Simulation summary

crystal, system, theory, remark, result
Si3N4/GaN (polar faces), N atom (bonded to 1 H at 1.02 Å and 3 Ga at 1.92 to 1.95 Å; 3.2 Å from the defect's centre; 1.0 Å into the GaN from the interface at the N face (000-1) of GaN) at a Si dangling bond (backed by three N) with added OH (charge 0; 1.4 Å into the amorphous Si3N4 from the interface at the N face (000-1) of GaN) in a stack, PBEsol ΔSCF on HSE06 geometries, atoms' shifts narrowly missed their lab check; one small model of the interface, core-level N 1s binding-energy shift (relative to the same atom without the defect) -0.25 eV; initial-state part of the N 1s shift (relative to the same atom without the defect) -0.27 eV; final-state (screening) part of the N 1s shift (relative to the same atom without the defect) 0.02 eV
pristine AlN(10-10), "N atom (in C8H24N4Ta; bonded to 2 C and Ta; one of 2 alike) of reacted Ta(NMe2)5 (split into C8H24N4Ta (on Al and N) and C2H6N (on Al)), surface coverage 0.59 nm⁻²", r²SCAN ΔSCF on r²SCAN+rVV10 geometries, not checked against measurements; other products may be lower, "core-level N 1s binding-energy shift (relative to N bonded to 2 C and Ta in gaseous Ta(NMe2)5, a mean over 5 such atoms) 1.52 eV; initial-state part of the N 1s shift (relative to N bonded to 2 C and Ta in gaseous Ta(NMe2)5, a mean over 5 such atoms) 2.65 eV; final-state (screening) part of the N 1s shift (relative to N bonded to 2 C and Ta in gaseous Ta(NMe2)5, a mean over 5 such atoms) -1.13 eV"